formula, system, method, remark, result
"F-bearing amorphous Al₂O₃, rearranged", "recoil ejection of O from the surface, 12.66 eV O recoil perpendicular to and away from the surface, site 1.41 Å below the outermost atom, 3 O–Al surface bonds, cell area 1.11 nm², 0 K, one run", r2SCAN molecular dynamics, a learned potential made the glass, upward displacement of the O atom at 4.42 fs 0.54 angstrom; upward displacement of the O atom at 9.28 fs 1.07 angstrom; upward displacement of the O atom at 14.21 fs 1.51 angstrom; upward displacement of the O atom at 22.33 fs 2.03 angstrom; upward displacement of the O atom at 32.73 fs 2.55 angstrom; upward displacement of the O atom at 44.97 fs 3.07 angstrom
luzonite Ga₃AlAs₄, "interstitial Ag, alloy with ordered site occupancies", HSE06, a lower state may be missing; this method missed its lab check, max. stable charge state q 1 e
amorphous In-Ga-Zn-O (In:Ga:Zn = 5:1:6), "O atom (neighbours Ga at 1.95 Å (which has 4 O), Zn at 1.98 Å (4 O), In at 2.14 Å (5 O), In at 2.27 Å (6 O)), sample 6, generated by quenching, no defect introduced, smeared by 1 eV, energy axis anchored to the peak position measured for ZnO", r2SCAN with a full core hole, not checked against measurements; a learned potential made the glass, "oxygen K-edge photoabsorption cross section at peak 1 of 4 1.07 Mb; O K-edge XANES peak height (absolute cross section, 2nd of 4 peaks) 0.93 Mb; σ_peak (O K-edge XAS, peak 3 of 4) 0.86 Mb; σ_peak (O K-edge, peak 4 of 4) 0.35 Mb"
formation of CH₃Cl and SiF₃(OH) from SiF₃(CH₂Cl) and H₂O in aqueous solution, "1 mol dm⁻³ in pure water, undissociated forms, no explicit solvent", DLPNO-CCSD(T)/CBS//B3LYP-D4 plus ωB97M-V/SMD solvation, checked against only a few measurements, ΔG_rxn at 25 °C -113.4 kJ/mol
"NH₃* → NH₂* + H*, Ru(0001), 3.1 Me-amd nm⁻² precoverage", "1.59 nm² cell, Me-amd: N,N'-dimethylacetamidinate", RPBE//rev-vdW-DF2, "the reactant is unbound in this method, so this means little", activation barrier relative to the adsorbed reactant 1.08 eV
cleavage of the Ga–O bond by H₂O₂ (O–O bond retained) in water for the Ga(OH)F(H₂O)-OGa(OH)₂(H₂O) cluster model of Ga₂O₃, "3 extra explicit H2O, [etchant] = 1 M, incoming ligand coordinates to the metal first", PBE0-D3(BJ)/SMD//B3LYP-D4, "this method missed its lab check; includes the metal's uptake of water; the metal may hold too few waters; forms with a further bridge, which can be much lower, were left out", "ΔG of the reactant complex vs. separated reactants (25 °C) -9.1 kJ/mol; free energy of the Ga–O bond-forming transition state TS1 relative to the isolated reactants at 25 °C 14.9 kJ/mol; Gibbs free energy of the first intermediate (bond intact, new non-water ligand on the metal) relative to the separated reactants at 25 °C 3.7 kJ/mol; relative Gibbs energy of TS2 (2 H transfers, 25 °C, separated reactants = 0) 14.5 kJ/mol; relative Gibbs energy ΔG of INT2 (bond uncleaved, incoming non-water group bound to the metal, 25 °C, separated reactants as zero) -2.2 kJ/mol; ΔG(isolated reactants → TS3) at 25 °C with Ga-O bond breaking and H transfer in TS3 25.4 kJ/mol"
Si–Si bond rupture in aqueous medium with NH₂O⁻ as the etching species (silicon represented by the cluster Si(SiH₃)₃–SiH₃), "3 additional explicit water molecules, 1 M etchant, associative mechanism", ωB97M-V/SMD//B3LYP-D4, this method missed its lab check, "ΔG of the reactant complex vs. separated reactants (25 °C) 25.5 kJ/mol; free energy of the Si–O bond-forming transition state TS1 relative to the isolated reactants at 25 °C 33.1 kJ/mol; ΔG(INT1, adduct) at 25 °C relative to separated reactants 17.3 kJ/mol; ΔG(TS2, Si–Si cleavage) vs. separated reactants at 25 °C 75.1 kJ/mol; ΔG(IM2) relative to isolated reactants (bond cleaved, new group on central atom, T = 25 °C) 55.7 kJ/mol; Gibbs free energy change at 25 °C from the isolated reactants to the third transition state (transfer of hydrogen) 88.3 kJ/mol"
gaseous FeCpMe(CO)2, name: dicarbonyl(cyclopentadienyl)(methyl)iron, G0W0@ωB97X-D3(BJ)//ωB97X-D3(BJ), not checked against measurements, "binding energy of occupied level 13 counted down from the HOMO, degenerate levels counted once 15.9 eV; binding energy of occupied level 14 counted down from the HOMO, degenerate levels counted once 18.1 eV; binding energy of occupied level 15 counted down from the HOMO, degenerate levels counted once 18.4 eV; binding energy of occupied level 16 counted down from the HOMO, degenerate levels counted once 18.6 eV; binding energy of occupied level 17 counted down from the HOMO, degenerate levels counted once 18.6 eV; binding energy of occupied level 18 counted down from the HOMO, degenerate levels counted once 21.2 eV"
substitutional K on the W site in amorphous W₃₆Si₁₄N₅₀, avg. over sites, r2SCAN, not checked against measurements; a learned potential made the glass; the glass settled further at some sites, E_f of the substitutional defect relative to bulk K and bulk W 1.42 eV
Ag(001) top electrode / P4mm PbTiO₃(001) / SrO-terminated SrRuO₃(001) bottom electrode stack under short-circuit conditions, "17 cation planes thick, ending in TiO2, cubic perovskite SrRuO3 and fcc Ag strained to fit the film, abrupt single-domain model, polarized away from the top interface, at the interface that the polarization points toward", r2SCAN+rVV10, not checked against measurements; the top electrode is strained by up to 5.0%, "area-normalised count of contacts from film titanium to electrode oxygen 6.6 per nm²; closest Ti(film)···O(electrode) contact 1.80 angstrom; average Ti–O contact length (Ti in the film, O in the electrode) 1.80 angstrom; area-normalised count of contacts from film oxygen to electrode strontium 26.6 per nm²; closest O(film)···Sr(electrode) contact 2.97 angstrom; average O–Sr contact length (O in the film, Sr in the electrode) 2.97 angstrom"
saturated AlN(101̄0) with one Al–NH₂ bond per topmost Al and one N–H bond per topmost N, "band of the Hf-N stretch of NH bonded to Al and Hf (mixed with the Hf-N stretch of NH2 bonded to Hf; one mode per cell) at the reacting site before the step N-H* + N-Hf(NH2)3* → (N)2Hf(NH2)2* + NH3 (earlier: HfCl4 binds at N-H and loses Cl as HCl, then NH3 replaces the grafted group's Cl with NH2, releasing HCl (three times)), simulation cell of 0.9 nm²", PBEsol, "another conformer than in r2SCAN+rVV10; less sure, as it couples to atoms that were held", wave number (harmonic) 559 cm-1
(101)-oriented alpha-cristobalite SiO₂ with 4.9 Q3 Si-OH surface sites per nm², "band of the rock of CH3 bonded to Si (the highest in wavenumber of 3 such; 3 modes per cell) at the reacting site before the step O-SiMe3* + ZrCp(NMe2)3 → O-Zr(C5H5)(NMe2)2* + SiMe3(NMe2) (earlier: SiMe3(NMe2) binds at O-H and loses NMe2 as HNMe2), simulation cell of 1.6 nm²", rev-vdW-DF2, not checked against measurements, IIR per cell (E ⊥ surface) 35 km/mol